Task: estimate the LDA result for Sc4CSe2S [I-4m2].
Answer: density of states within about 0.4 eV of the Fermi level 0.358 states/eV per atom

Q: What does r²SCAN give for Li substituting for Si in Nb3Si2 [P4/mbm] (4.17% Li)?
A: The density of states within about 0.4 eV of the Fermi level is 0.483 states/eV per atom.

Q: What does vdW-DF3-opt2 give for Y3CuAl3Ge2 [P31m]?
A: The density of states within about 0.4 eV of the Fermi level is 0.420 states/eV per atom.

Q: What does HSE give for a neutral Ir vacancy (site 2 of 3) in La2Ir4CuGa3 [P-4m2] (30-atom cell)?
A: The density of states within about 0.4 eV of the Fermi level is 0.360 states/eV per atom.

Task: estimate the BEEF-vdW result for a Pd_Rh center (next to 6 Sc and 2 Zr) in Sc5ZrRh6 [C2/m] (substituted fraction x = 1/18).
Answer: density of states within about 0.4 eV of the Fermi level 0.581 states/eV per atom

Task: estimate the r²SCAN+SOC result for a Ge_In center in Y6In2N [Fm-3m] (substituted fraction x = 1/8).
Answer: density of states within about 0.4 eV of the Fermi level 0.764 states/eV per atom

Q: What does GGA-PBEsol give for a neutral Va_Rh center (next to 10 Rh and 2 Ru) in Ru5Rh7 [P2/m] (supercell size: 24 atoms)?
A: The density of states within about 0.4 eV of the Fermi level is 1.118 states/eV per atom.

Q: What does HSE12s give for a Ca_Sr center in SrMgPdZn [R3m] (substituted fraction x = 1/13)?
A: The density of states within about 0.4 eV of the Fermi level is 0.440 states/eV per atom.

Q: What does r²SCAN give for a neutral Ta-on-Mo antisite (site 3 of 3) in TaWMo6 [P4/mmm] (32-atom cell)?
A: The density of states within about 0.4 eV of the Fermi level is 0.452 states/eV per atom.

Task: estimate the SCAN+rVV10 result for a Mo_Si center in alpha-Ti3C2Si (substituted fraction x = 1/8).
Answer: density of states within about 0.4 eV of the Fermi level 0.339 states/eV per atom

Task: estimate the GGA-PBEsol result for a neutral Pd interstitial in SrPd2Bi [R-3m] (32-atom cell).
Answer: density of states within about 0.4 eV of the Fermi level 0.455 states/eV per atom

Q: What does r²SCAN give for a neutral Va_Ge center in MgLa2Ge2 [P4/mbm] (supercell size: 30 atoms)?
A: The density of states within about 0.4 eV of the Fermi level is 0.412 states/eV per atom.

Task: estimate the r²SCAN result for a Li_Pd center in Sc4RhPd2In [R-3m] (substituted fraction x = 1/8).
Answer: density of states within about 0.4 eV of the Fermi level 0.593 states/eV per atom

Q: What does BEEF-vdW give for a neutral Bi vacancy (site 2 of 2) in La8Bi4SbTe3 [R-3m] (32-atom cell)?
A: The density of states within about 0.4 eV of the Fermi level is 0.737 states/eV per atom.

Q: What does LDA give for a neutral Va_Ta center (next to 2 Pd and 12 Ta) in Ta3Pd2 [I4/mmm] (supercell size: 25 atoms)?
A: The density of states within about 0.4 eV of the Fermi level is 0.751 states/eV per atom.

Task: estimate the r²SCAN result for a neutral Pb vacancy in Mg4PbP2As2 [P4/mmm] (36-atom cell).
Answer: density of states within about 0.4 eV of the Fermi level 0.510 states/eV per atom

Q: What does HISS give for a Fe_Ni center in MgNiSi [Pnma] (substituted fraction x = 1/8)?
A: The density of states within about 0.4 eV of the Fermi level is 0.233 states/eV per atom.

Q: What does r²SCAN give for a neutral Va_Ni center in ZrNbNi2Ge4 [P4mm] (supercell size: 32 atoms)?
A: The density of states within about 0.4 eV of the Fermi level is 0.480 states/eV per atom, the spin polarisation near the Fermi level is -8.26 %, the net spin moment of the cell is 3.006 μB and the largest spin moment on one atom is 0.530 μB.

Q: What does r²SCAN+rVV10 give for ZrTi2N3 [P-3m1]?
A: The density of states within about 0.4 eV of the Fermi level is 0.378 states/eV per atom.

Q: What does BEEF-vdW give for a neutral Rh-on-Zn antisite in Rh4CuZnGa2 [P4/mmm] (32-atom cell)?
A: The density of states within about 0.4 eV of the Fermi level is 0.735 states/eV per atom.

Q: What does SCAN+rVV10 give for a neutral Va_Zn center in CaZnSi [P63/mmc] (supercell size: 54 atoms)?
A: The density of states within about 0.4 eV of the Fermi level is 0.173 states/eV per atom.

Task: estimate the r²SCAN result for Hf3CrAl3Ge2 [P31m].
Answer: density of states within about 0.4 eV of the Fermi level 0.416 states/eV per atom

Q: What does r²SCAN give for FePt3Ni12 [Fmmm]?
A: The density of states within about 0.4 eV of the Fermi level is 0.952 states/eV per atom, the spin polarisation near the Fermi level is -67.67 % and the largest spin moment on one atom is 3.262 μB.

Q: What does GGA-PBEsol give for a F_O center in cubic CaMn7O12 (dopant: F, 8.33%) (remark: not the ground state)?
A: The density of states within about 0.4 eV of the Fermi level is 0.430 states/eV per atom, the spin polarisation near the Fermi level is -18.28 %, the net spin moment of the cell is 27.45 μB and the largest spin moment on one atom is 3.450 μB.